Computed values

crystal & case & theory & remark & adsorption energy, negative when adsorption is favourable [eV] \\
\hline
Si2Cl6 adsorbed on bare α-quartz SiO2(0001), closed by siloxane bridges & coverage 0.70 per nm², intact & r2SCAN+rVV10 & not checked against measurements & -0.42 \\